Calculated properties

Compound & Theory & Work of separation [J/m²] & Shortest distance across [Å] & Interface dipole [eV] \\
\hline
rhombohedral Sr$_3$P$_2$O$_8$ (0001) grown on rhombohedral TlBiTe$_2$ (0001) & r²SCAN+rVV10 & 0.34 & 2.67 & -1.39 \\